Simulation summary

WC gives rhombohedral ordered Cs₁.₅Li₁.₅Bi [R-3m] (remark: doubtful) a hole mass (harmonic mean over directions) of 1.117 m_e.
DFT (PBEsol) predicts that trigonal HgZn₅S₃Se₃ [P3m1] has a hole mass (harmonic mean over directions) of 0.286 m_e, a shear modulus (Hill average) of 27.25 GPa, a Young's modulus (Hill average) of 72.08 GPa, an elastic constant C11 of 108.8 GPa and an elastic constant C12 of 47.69 GPa.
r2SCAN+D3(BJ) gives tetragonal Ba₂ScO₃Cl [P4/nmm] a hole mass (harmonic mean over directions) of 2.277 m_e.
r2SCAN+D3(BJ) predicts that monoclinic sodium hafnate [C2/c] (remark: doubtful) has a hole mass (harmonic mean over directions) of 2.729 m_e.